At the binary-encounter-Bethe (BEB) theory on G0W0 levels//ωB97X-D3(BJ) level, gaseous AlMe2(dmae) (name: (2-dimethylaminoethoxo)dimethylaluminium) (remark: this method missed its lab check) shows a maximum total ionisation cross section by electron impact of 25.0 Å². At the DFT-r2SCAN level, Ti_Zr in zirconium carbide (Fm-3m) shows a QTAIM atomic charge q(Ti) of 1.80 e, a magnetic moment on the Ti atom of 0 Bohr magnetons, a defect relaxation volume of -5.3 Å^3 and a d_min(Ti-C) of 2.30 Å. According to r2SCAN+rVV10 on rev-vdW-DF2 geometries, an ordered monolayer of the carboxylic acid C13H23F3O2 (R-COOH → RCOO* + ½ H2, R = 12,12,12-trifluorododecyl) on adsorbate-free Co(0001) surface (4.76 molecules per square nanometre, with 1 in the computational cell) (remark: not checked against measurements) has an energy change per molecule on reaction of the gas with the uncoated surface (negative if energy is released) of -2.05 eV and a work function of the bare surface of 5.12 eV. According to r2SCAN on r2SCAN+rVV10 geometries, a surface Ti atom (bonded to 5 O, and to C of the adsorbate; 0.7 Å below the adsorbate-free surface's top heavy atom) beside intact adsorbed AlMe3 on clean anatase TiO2(101) (coverage 0.86 × 10¹⁴ cm⁻²) has an atoms-in-molecules (AIM) charge on Ti in the ground state of 2.27 e. According to ωB97M-V/SMD//B3LYP-D4, the aqueous cleavage of the B-O bond of B(OH)F-OSi(OH)3 (a cluster model of borosilicate glass) by water (helped by H3PO4) (3 further explicit waters, etchant at 1 mol/L, associative path) (remark: this method missed its lab check) has an electronic energy of the third transition state (hydrogen transfer) with respect to the separated reactants of -32.0 kJ/mol. According to DFT-r2SCAN, a Ga dangling bond with three N back-bonds and added NH2 near the SiO2 interface on the polar faces of GaN (Ga-face GaN(0001)/SiO2, interface no. 1, 0.7 Å on the GaN side) (remark: one site in one model; a metastable level in HSE06; a lower structure may be missing; the passivant also bonds to other atoms; its depth differs with its charge; the same calculation in HSE06 missed its lab check) has a defect transition level (+2/+1) above E_V of GaN of 0.23 eV. According to HSE06+D3(BJ)//r2SCAN+rVV10, a 4-atom Ti cluster on bare AlN(10-10) (lowest form found, unreacted with the surface) (remark: the same calculation in r2SCAN+rVV10 missed its lab check; the intact adatom is only metastable; the program warned about an electronic state; the flat form isn't level) has an E_b/n relative to isolated adatoms (positive = attractive) of 0.34 eV. At the DFT-r2SCAN level, Ar at the Σ5 (001) twist grain boundary in bcc Mo (one solute atom per 0.99 nm²) (remark: this method missed its lab check) shows an energy change on moving the solute from a substitutional site in bulk Mo to the most stable segregation site of -1.91 eV.